Simulation summary

1. hydrolysis of the Si–N bond in the silicon nitride cluster model SiF₃-NHSiH₃ by water in aqueous solution, 1 further explicit water, in pure water, associative path: PBE0-D3(BJ)/SMD//B3LYP-D4 (remark: this method missed its lab check) complexation free energy at 25 °C (reactant complex minus separated reactants) 14.9 kJ/mol, Gibbs free energy of the first transition state (Si-O bond formation) relative to the separated reactants at 25 °C 21.4 kJ/mol, ΔG of the first intermediate (adduct) vs. separated reactants at 25 °C 13.9 kJ/mol, G_rel of the 2nd TS (2 H transfers, T = 25 °C, zero at isolated reactants) 55.7 kJ/mol, free energy of intermediate 2 (an adduct) with respect to the isolated reactants at 25 °C -18.3 kJ/mol, G_rel of the product complex (25 °C, reference: infinitely separated reactants) -39.5 kJ/mol